crystal	symmetry	case	method	result
Mg3Cd3Zn2O8	No. 38	neutral magnesium on the cadmium site (site 2 of 2), 32-atom supercell, referenced to the pure elements	PET-OMat-S (machine-learned potential)	defect formation enthalpy ΔHf -3.13 eV
Au3InSb2	No. 139	(100) slab, t_film = 7.9 Å	DFT-PBEsol	surface energy 0.76 J m-2